Calculated properties

| crystal | symmetry | method | lowest zone-center optical phonon frequency (negative if imaginary) [cm-1] |
|---|---|---|---|
| NbRh2Co | Ama2 | r2SCAN | 115.3 |
| tetragonal Ba2RuHgN (barium ruthenium mercury nitride) | P4/mmm | HSE06 | 21.39 |
| rhombohedral CdCr2VO6 (cadmium chromium vanadium oxide) | R3 | SevenNet-0 (machine-learned potential) | 88.56 |
| La2Rh4IrAs3 | P-4m2 | r2SCAN | 26.69 |
| trigonal CdGeTeO6 | P312 | SevenNet-l3i5 (machine-learned potential) | 111.4 |
| tetragonal SrNiGa3 intermetallic | I4mm | PET-OMat-S (machine-learned potential) | 81.09 |
| tetragonal Pb2ZrTiO6 (lead zirconium titanium oxide) | P4/mmm | SevenNet-0+D3(BJ) (machine-learned potential) | -212.0 |
| orthorhombic PdCoNi4 intermetallic | Pmmm | MACE-MPA-0 (machine-learned potential) | 100.2 |
| monoclinic ZrTi2Ta6 intermetallic | C2/m | PBEsol | 57.71 |
| MnPtNi4 | Cmmm | PET-OMat-S (machine-learned potential) | 135.0 |
| orthorhombic UBC | Cmcm | PBEsol | 129.8 |
| orthorhombic Sc3ZnO (scandium zinc oxide) | Cmcm | PBEsol | 110.4 |